In experiments on CaTiO3 (perovskite, Pnma), the electronic permittivity is 6.3.
Q: What does DFT-r2SCAN give for CaTiO₃ [R3c]?
A: The high-frequency relative permittivity is 5.23, the frequency of the lowest Γ-point optical mode is 106 cm⁻¹ and the highest optical phonon frequency for q → 0 including the nonanalytic term is 831 cm⁻¹.

Q: What does DFT-r2SCAN give for Tl₂SnSb₂S₆ [P-3]?
A: The high-frequency relative permittivity is 7.81.

Q: What does DFT-r2SCAN give for tetragonal Na₃PO₄?
A: The high-frequency relative permittivity is 2.28, the wavenumber of the softest optical phonon is 38 cm⁻¹, the highest optical phonon frequency for q → 0 including the nonanalytic term is 1111 cm⁻¹ and the inverse effective dielectric constant (1/ε∞ − 1/ε_0) is 0.292.

Task: estimate the DFT-r2SCAN result for NaSnP [P6₃mc].
Answer: high-frequency relative permittivity 9.00

Q: What does DFT-HSE06 give for LiHgB₃O₆ [P2₁/c]?
A: The high-frequency relative permittivity is 2.71, the frequency of the lowest Γ-point optical mode is 24 cm⁻¹ and the highest optical phonon frequency for q → 0 including the nonanalytic term is 1591 cm⁻¹.

Q: What does DFT-r2SCAN give for Ba(ClO₂)₂ [C2/m]?
A: The high-frequency relative permittivity is 3.09.

Task: estimate the DFT-r2SCAN result for MoO₃·H₂O [P-1].
Answer: high-frequency relative permittivity 3.49

Q: What does DFT-r2SCAN give for KNa₂BeF₅ [I4/mcm]?
A: The high-frequency relative permittivity is 1.90, the wavenumber of the softest optical phonon is 70 cm⁻¹, the highest optical phonon frequency for q → 0 including the nonanalytic term is 921 cm⁻¹ and the inverse effective dielectric constant (1/ε∞ − 1/ε_0) is 0.374.

Task: estimate the DFT-r2SCAN result for LiSrBr₃ [R3c].
Answer: high-frequency relative permittivity 3.00, frequency of the lowest Γ-point optical mode 49 cm⁻¹, highest optical phonon frequency for q → 0 including the nonanalytic term 263 cm⁻¹ and mean polar phonon frequency 97 cm⁻¹

Q: What does DFT-r2SCAN give for LiMgPO₄ [Pna2₁]?
A: The high-frequency relative permittivity is 2.33.

Q: What does DFT-HSE06 give for CsVTeO6 [Ima2]?
A: The high-frequency relative permittivity is 4.06, the frequency of the lowest Γ-point optical mode is 52 cm⁻¹, the highest optical phonon frequency for q → 0 including the nonanalytic term is 1062 cm⁻¹, the max. principal BEC of V is 7.55 e and the maximum principal refractive index n_max is 2.07.

Q: What does DFT-r2SCAN give for Na₂NiP₂ [Cmcm]?
A: The high-frequency relative permittivity is 14.69.